- Hg3S2Se (space group C2/c): r²SCAN+rVV10 (remark: doubtful) harmonic average of the effective mass of holes over crystal directions 0.743 m_e
- MgSe (space group R3m), +3% uniaxial strain along [1-100]: HISS theoretical minimum direct band gap 3.973 eV [measured: unstrained MgSe (zinc blende, F-43m): band gap 4.05 eV (300 K)]
- CuGaW2O6 (space group No. 146): r2SCAN lowest ω_opt(Γ) (< 0 if imaginary) -232.5 cm^-1
- Cd3Zn4Te7 (space group No. 160): LDA theoretical electronic band gap 0.82 eV